[DFT-PBEsol] triclinic KGaF3 (space group No. 2): shear modulus (Hill average) = 8.29 GPa, Young's modulus (Hill average) = 21.12 GPa, highest zone-centre vibration of the computed cell = 571.9 cm⁻¹, Poisson's ratio (Hill average) = 0.274, longitudinal speed of sound in a polycrystal = 2.907 km/s, transverse speed of sound in a polycrystal = 1.623 km/s
[DFT-PBEsol] ZrRuFeGe (space group F-43m): shear modulus (Hill average) = 95.37 GPa, Young's modulus (Hill average) = 249.4 GPa, elastic constant C11 = 359.5 GPa, elastic constant C12 = 144.4 GPa, elastic constant C44 = 88.03 GPa, Poisson's ratio (Hill average) = 0.308